DFT results

| crystal | case | method | remark | quadrupole coupling C_Q of ¹⁷O [MHz] | field-gradient asymmetry η |
|---|---|---|---|---|---|
| low-density amorphous structure of InGaZnO4 at 4.75 grams per cubic centimetre | O atom (bonded to 1 In, 1 Ga and 1 Zn; 3.06 Å from the defect) at an O vacancy holding one H (charge +1; as H on metal; the missing O was bonded to 2 In and 1 Zn; nearest metals In at 2.1 Å, Zn at 2.5 Å, In at 2.6 Å, Zn at 2.9 Å and Zn at 3.7 Å) | r2SCAN | such values missed their lab check; a learned potential made the glass | 5.60 | 0.14 |